| Compound | Symmetry | System | Functional | Remark | Result |
|---|---|---|---|---|---|
| ZrHg(101) | P4/mmm | - | r2SCAN+rVV10 | - | work function 4.31 eV |
| Fe6Si2B | P-62m | (11-21) surface | the study of adsorption in BEEF-vdW (on RPBE's structures) | - | spread of the adsorption energy of O over BEEF-vdW's ensemble 0.23 eV |
| Mn5Ge | P-1 | - | DFT (r2SCAN) | - | net magnetic moment 0.00 μB per atom |
| α-trizinc divanadate | - | - | derived from HSE06, and from the study of self-trapping (r2SCAN, with the carrier's self-interaction removed), with any spin-orbit correction | - | theoretical band gap, with any spin-orbit shift, less the depth of the self-trapped hole's level 3.78 eV |
| SrCu2Ga(10-14) | R-3m | - | DFT-PBEsol | - | work function 3.24 eV |
| Tb18YOs35Si36 | C2 | - | DFT (r2SCAN) | - | volume 16.9 Å³ per atom |
| Sc3CdO | Pm-3m | - | r2SCAN+rVV10 | - | net magnetic moment 0.00 μB per atom |
| Pr2GeAs | Cmcm | - | DFT (r2SCAN) | 4f moments left out | net magnetic moment 0.00 μB per atom |